4H-SiC with a La$_{0.6}$Y$_{0.4}$O$_{1.5}$ overlayer
functional: r2SCAN with hybrid band edges
remark: a learned potential made the glass; this method failed a lab check: barrier for electrons
electron barrier: 0.039 eV

titanium monosilicide (001)/rubidium azide (100) Schottky contact
functional: r2SCAN+rVV10 with HSE06 band edges
remark: this method failed a lab check: a barrier's change between two metals on one substrate
electron barrier: 2.11 eV
hole barrier: 3.45 eV

cadmium(0001)/TiO2-terminated strontium titanate (001) (cubic perovskite structure) interface
functional: r2SCAN+rVV10 with HSE06 band edges
electron barrier: 0.24 eV

gallium nitride with an Er$_{0.6}$La$_{0.4}$O$_{1.5}$ overlayer
functional: r2SCAN with hybrid band edges
remark: a learned potential made the glass; this method failed a lab check: barrier for electrons; 4f levels left out
electron barrier: 1.861 eV